Calculated properties

ordered Hf0.5Zr0.5O2 (P-1), N_i defect, ordered alloy, under the most favorable growth conditions for the defect, Δμ_N = -1.03 eV relative to the elemental phase
functional: r2SCAN with HSE06 band edges
remark: a lower state may be missing; the guest may have taken a host atom's site; not checked against measurements
defect formation energy at the valence band maximum (q = -3): 15.04 eV

the second intermediate in the aqueous cleavage of the Si-N bond of SiH(NH2)2-NHSiH3 (a cluster model of hydrogen-rich nitride or polysilazane) by H3PO4, 3 further explicit waters, etchant at 1 mol/L, associative path; at this point: adduct
functional: ωB97M-V/SMD//B3LYP-D4
WBI of the Si–N bond to the leaving group: 0.81
IAO net charge q(Si) of the central atom: 1.52 e
IAO partial charge of the leaving nitrogen atom: -1.18 e
Wiberg bond index of the newly formed Si–O bond: 0.65

hydroxylated α-Al2O3(0001) (15.3 bridging OH/nm²), C atom (in C2H6Al; bonded to 3 H and Al; one of 2 alike) of the adsorbed product of the step O-H* + AlMe3 → O-AlMe2* + CH4, adsorbed at an areal density of 0.73/nm²
functional: HSE06 ΔSCF on r2SCAN+rVV10 geometries
remark: its lab check passed, but had no case like this; the product may have lower forms
C 1s binding energy (referenced to the vacuum level of the adsorbate-free surface, calibrated to one measured line): 286.97 eV

Cu(111) surface carrying 18.2 adsorbed oxygen atoms per nm², with no termination before adsorption, 0.66 nm² surface cell
functional: r2SCAN+rVV10
remark: a rebuilt layer, which a real surface needn't reach; r2SCAN+rVV10's magnetism here may be an artefact
pre-modification mean Bader charge of surface Cu that becomes bonded to 1 added O: 0.02 e
mean net atomic charge (Bader) after modification, surface Cu with 1 added O neighbors: 0.23 e
mean interatomic distance, prior to modification, along the Cu–Cu back bonds that stay intact, for surface Cu binding 1 added O: 2.515 Å
mean Cu–Cu back-bond length after modification, intact back bonds of surface Cu bonded to 1 added O: 2.541 Å

gaseous TaO(OH), name: hydroxooxotantalum
functional: B2GP-PLYP-D3(BJ)//ωB97X-D3(BJ)
singlet-to-triplet electronic energy change: 0.30 eV

zinc-blende GaP, v_P-v_Ga associate, charge +1, spin 1/2, about Cs symmetry, nucleus: Ga with 4 P at 2.35 to 2.38 Å, 2.35 Å from the atom with the most spin
functional: r2SCAN on HSE06 geometries
remark: the isotropic part lacks core polarization; in a test radical the isotropic part was over 25% off the all-electron value
isotropic hyperfine parameter a(⁶⁹Ga): -44.6 MHz
Ga-69 dipolar hyperfine constant A_dip (A∥ = A_iso + 2A_dip): -1.71 MHz

fluorinated monoclinic ZrO2(-111), with 18.0 F per nm², etch step HBr(g) → Br (on 1 Zr) + H (on 1 O) (HBr splitting its H-Br bond, starting over Zr and O), 1.33 nm² cell
functional: r2SCAN+rVV10
remark: the surface is metastable, as it has a lower form; charges from the smooth valence density
Bader charge on the reacting O in the TS: -1.34 e
Bader charge on the reacting Zr in the TS: 2.72 e
Bader charge on the reacting Br in the TS: -0.47 e
Bader charge on the reacting H in the TS: 0.60 e

one V atom on defect-free freestanding single-layer 1H-WS2, adsorbed state, relaxed
functional: r2SCAN+rVV10
electrons lost by V according to Bader charge analysis: 0.98 e
Hirshfeld spin moment of V: 3.27 μB
M_tot: 5 μB
shortest V-S distance: 2.31 Å
shortest V-W distance: 2.87 Å

the aqueous cleavage of the Zn-O bond of Zn(OH)(H2O)2-OIn(OH)2(H2O) (a cluster model of an oxide of In, Ga, Zn or Sn, such as IGZO or ITO) by F⁻, 3 further explicit waters, etchant at 1 mol/L, a path on which the metal first binds the new group
functional: r2SCAN-D4/SMD//B3LYP-D4
remark: this method missed its lab check; the metal has fewer neighbors than in many solids, so may react far more easily than its film; the metal may hold too few waters; ωB97M-V's barriers on metals are below measured ones; forms with a further bridge, which can be much lower, were left out
effective activation Gibbs energy at 25 °C (maximum rise above the lowest preceding minimum, reactants included): 38.8 kJ mol⁻¹
log10 of the per-bond transition state theory rate in s⁻¹ at 25 °C in 1 M etchant: 6.0

bare buckled-dimer Si(100), p(2×2) cell, following chlorine adsorption to 1.7 × 10¹⁴ cm⁻², removal of one surface atom as SiCl2(g), 1.18 nm² surface cell
functional: rev-vdW-DF2//r2SCAN+rVV10
remark: not checked against measurements; an upper bound
E_removal (easiest site found, any ligands from the surface): 4.73 eV

InGaZnO4 (amorphous), In atom (with a share of the trapped electrons; neighbours O at 2.09, 2.13, 2.18 and 2.42 Å; nearest metal Zn at 2.67 Å; 1.81 Å from the defect) at an O vacancy (charge 0; the missing O was bonded to 2 In, 1 Ga and 1 Zn; nearest metals In at 1.8 Å, Zn at 1.9 Å, Ga at 2.2 Å, In at 2.7 Å and Zn at 3.2 Å)
functional: r2SCAN meta-GGA
remark: not checked against measurements; a learned potential made the glass; with the core hole its sign may differ
initial-state indium 1s core-electron binding energy minus its mean value in the film without defects: -0.34 eV
initial-state In 1s core-level binding energy shift relative to the same atom in the defect-free structure: 0.06 eV

gas-phase reaction AsH2(tBu) + HF → AsH(tBu)F + H2
functional: PBE0-D3(BJ)
magnitude of the imaginary frequency at the transition state: 1176 cm⁻¹
F···H separation in the TS structure for the bond undergoing scission: 1.321 Å
As···H separation in the TS structure for the bond undergoing scission: 1.919 Å
H···H separation in the TS geometry for the nascent bond: 0.888 Å
As···F separation in the TS structure for the nascent bond: 2.133 Å

bare Co(0001) surface, C atom (in C6H18N3Si; bonded to 3 H and N; one of 6 alike) of reacted SiH(NMe2)3 (split into C6H18N3Si (on Co) and H (on Co)), adsorbed at an areal density of 1.19/nm²
functional: r2SCAN on r2SCAN+rVV10 geometries
remark: other products may be lower; the hole is probably overscreened in this small cell; a charge-transfer final state, so the main line may lie higher
final-state Bader charge of C, including the core-hole charge: -0.76 e
increase in the adsorbate's Bader electron population with the core hole (an overestimate of the charge transfer): 0.73

an isolated pair of neutral O and Ir atoms, lowest electronic state found, relative to the separate atoms
functional: scalar-relativistic LDA
remark: not checked against measurements
interaction energy at a separation of 0.2 Å: 9597.3 eV
interaction energy at a separation of 0.25 Å: 5906.1 eV
interaction energy at a separation of 0.3 Å: 3823.9 eV
interaction energy at a separation of 0.35 Å: 2548.7 eV
interaction energy at a separation of 0.4 Å: 1759.1 eV
interaction energy at a separation of 0.45 Å: 1252.0 eV

amorphous In-Ga-Zn oxide (In:Ga:Zn = 4:1:1), O atom (bonded to 3 In and 1 Zn at 1.87 to 2.44 Å), defect-free, quenched sample 1
functional: HSE06 on r2SCAN geometries
remark: such values missed their lab check; a learned potential made the glass
¹⁷O NMR quadrupolar coupling parameter C_Q: 2.70 MHz

clean molybdenum (110) surface, ordered monolayer of the sulfonic acid C4H10O3S (R-SO3H → RSO3* + ½ H2, R = butyl), 4.77 molecules/nm², 1 per cell
functional: optB88-vdW on rev-vdW-DF2 geometries
remark: this kind of calculation missed its lab check; such changes were mostly too negative; noisy by about 0.05 eV
change in work function after coating (Δφ): -3.06 eV

PtSi (Pnma), jump of one matrix silicon atom into an adjacent vacant silicon site, 3.41 Å hop along (-0.5, 0, 0.33) in fractional coordinates
functional: r2SCAN meta-GGA
remark: not checked against measurements; the crystal distorts easily, so it may depend on the cell
saddle-point energy relative to the initial state: 1.67 eV

MoSi2(110) surface step SiH2Cl(a) → SiH2(a) + Cl(a) (tetragonal phase, Mo/Si-terminated)
functional: r2SCAN+rVV10//rev-vdW-DF2
remark: not checked against measurements
surface reaction energy ΔE, each adsorbate in its own cell: -0.58 eV

monoclinic HfO2 (P21/c), W on Hf's site, charge +2, no free-carrier scattering, 1e20 defects/cm³
functional: PBEsol (partly with r2SCAN force constants) + T-matrix and Boltzmann transport
remark: the same calculation in r2SCAN missed its lab check on dopants that give free carriers; the defect's scattering is probably a little low; the change in the bonds probably reaches beyond the atoms calculated; the host's anharmonic force constants fit less well than usual
average phonon-defect relaxation rate 1/τ at 1.5 THz, force-constant change only: 0.87 ns⁻¹
average phonon-defect relaxation rate 1/τ at 2 THz, force-constant change only: 3.4 ns⁻¹
average phonon-defect relaxation rate 1/τ at 3 THz, force-constant change only: 21 ns⁻¹
average phonon-defect relaxation rate 1/τ at 4 THz, force-constant change only: 36 ns⁻¹
average phonon-defect relaxation rate 1/τ at 6 THz, force-constant change only: 51 ns⁻¹
average phonon-defect relaxation rate 1/τ at 8 THz, force-constant change only: 73 ns⁻¹

hydroxylated α-cristobalite SiO2(101) (single silanols, 4.9 OH/nm²), band of the Si-O stretch of O bonded to Hf and Si (mixed with the Hf-O stretch of O bonded to Hf and Si; one mode per cell) at the reacting site before the step Hf-O-H* + SiCl4 → Hf-O-SiCl3* + HCl (earlier: HfCl4 binds at O-H and loses Cl as HCl, then H2O replaces the grafted group's Cl with OH, releasing HCl (three times)), cell area 1.6 nm²
functional: rev-vdW-DF2
remark: such values missed their lab check in r2SCAN+rVV10
harmonic frequency ω: 1020 cm⁻¹

Heusler Cu2HfAl (Fm-3m)
functional: r2SCAN meta-GGA
remark: not checked against measurements
ballistic conductance per unit area across the (001) plane: 0.589 ×10¹⁵ S/m²
ballistic conductance per unit area across the (110) plane: 0.629 ×10¹⁵ S/m²
ballistic conductance per unit area across the (111) plane: 0.672 ×10¹⁵ S/m²
orientation-averaged ballistic conductance per unit area: 0.634 ×10¹⁵ S/m²

sphalerite-type Al0.67Sc0.33N with Y occupying 12.5% of the cation sublattice, unstressed, disorder represented by a single Al26Sc16Y6N48 quasirandom cell
functional: r2SCAN meta-GGA
remark: not checked against measurements
a lattice parameter: 4.645 Å

isolated neutral Li–Pd atom pair, lowest electronic state found, classical scattering, repulsive part of the potential, vs. center-of-mass energy
functional: scalar-relativistic CCSD(T)
remark: not checked against measurements
cross section for momentum transfer at an energy of 100 eV: 1.91 Å²
cross section for momentum transfer at an energy of 300 eV: 1.02 Å²
cross section for momentum transfer at an energy of 1000 eV: 0.449 Å²
cross section for momentum transfer at an energy of 3000 eV: 0.179 Å²

a single Mg adatom on graphene
functional: r2SCAN+rVV10
closest C separation at the energetically most favourable adsorption site: 3.85 Å
Δz from the clean surface's topmost atom, at the most stable binding site: 3.57 Å
net Bader charge at the lowest-energy adsorption site: 0.06 e
adatom local spin magnetic moment, magnitude, by Hirshfeld analysis at the energetically most favorable site: 0.00 μB